Calculated properties

* gaseous AlH(SMe), name: hydrido(methanethiolato)aluminium: binary-encounter-Bethe (BEB) theory on G0W0 levels//ωB97X-D3(BJ) (remark: not checked against measurements) Maxwellian EII rate coefficient at kT_e = 2 eV 7.3e-16 m³/s, Maxwellian EII rate coefficient at kT_e = 3 eV 4.5e-15 m³/s, Maxwellian EII rate coefficient at kT_e = 5 eV 2.4e-14 m³/s, Maxwellian EII rate coefficient at kT_e = 10 eV 1e-13 m³/s
* gaseous hmds, name: bis(trimethylsilyl)aminyl radical: binary-encounter-Bethe (BEB) theory on G0W0 levels//ωB97X-D3(BJ) (remark: not checked against measurements) Maxwellian EII rate coefficient at kT_e = 2 eV 5.9e-16 m³/s, Maxwellian EII rate coefficient at kT_e = 3 eV 5.3e-15 m³/s, Maxwellian EII rate coefficient at kT_e = 5 eV 3.7e-14 m³/s, Maxwellian EII rate coefficient at kT_e = 10 eV 2e-13 m³/s